Q: What does PET-OMat-S (machine-learned potential) give for AlNiRu2 (P4/mmm)?
A: The volume is 13 Å³/atom.

Task: estimate the r2SCAN result for AlPd2Y (P63/mmc).
Answer: volume 19 Å³/atom